- clean GaN(10-10) surface, P atom (bonded to 3 H, and to Ga of the surface) of intact adsorbed PH3, adsorption density 1.01 nm⁻²: HSE06 ΔSCF on r2SCAN+rVV10 geometries (remark: its lab check passed, but had no case like this) P 2p3/2 core ionization energy (relative to the vacuum level of the surface with no adsorbate, calibrated using one experimental peak) 136.88 eV
- Si0.5Ge0.5(100)-p(2×2) (clean, asymmetric-dimer model), P atom (bonded to 3 H, and to Si of the surface) of intact adsorbed PH3, adsorption density 0.82 nm⁻²: HSE06 ΔSCF on r2SCAN+rVV10 geometries (remark: its lab check passed, but had no case like this; one random arrangement of the alloy) P 2p3/2 core ionization energy (relative to the vacuum level of the surface with no adsorbate, calibrated using one experimental peak) 136.84 eV
- HfO2/SiO2 on (001) Si0.75Ge0.25 coherently strained to silicon, added P atom (bonded to 4 Si at 2.33 to 2.37 Å; 3.2 Å into the Si0.75Ge0.25 from the Si0.75Ge0.25/SiO2 interface at the channel's upper face) at P on Si's site with added H (charge 0; 1.9 Å into the Si0.75Ge0.25 from the Si0.75Ge0.25/SiO2 interface at the channel's upper face) in a stack: HSE06 ΔSCF (remark: atoms' shifts narrowly missed their lab check; one small model of the interface; the alloy is an ordered stand-in) P 2p3/2 line position on the binding-energy scale (Si0.75Ge0.25 VBM at zero, calibrated to one measured line) 129.56 eV
- Si4O5N2 on (001) silicon, added P atom (bonded to 3 Si at 2.24 to 2.30 Å; 0.9 Å into the Si from the interface) at a Si dangling bond (backed by three Si, a model of the Pb1 centre) with P in place of the Si (charge 0; 0.9 Å into the Si from the interface) in a stack: r2SCAN ΔSCF on HSE06 geometries (remark: atoms' shifts narrowly missed their lab check; one small model of the interface) P 2p3/2 BE (vs. Si VBM, calibrated to one measured peak) 128.49 eV